formula  space group  case  functional  remark  mean electron effective mass [m_e]
monoclinic InLuI6  C2  2D sheet, 2 layers  mBEEF  doubtful  0.94